Simulation summary

Crystal	System	Functional	Remark	Mean effective coordination number of Dy	Mean bond length of Dy [Å]	Mean Bader charge of Dy [e]	Shortest distance from Dy to Dy [Å]	Shortest distance from Dy to O vacancy [Å]	Mean change in the bond vectors far from the dopants [Å]
a free-standing (101) film of 6 cation layers cut from tetragonal (P42/nmc) Hf0.5Zr0.5O2	indexed on a 3.6 × 3.6 × 5.2 Å cell, Hf and Zr in alternate planes, bare, doped with 2 Dy for Hf and 1 O vacancy per 45 Å² cell, dopants in the second cation layer	r2SCAN+rVV10	not checked against measurements	7.6	2.320	2.13	3.62	4.03	0.04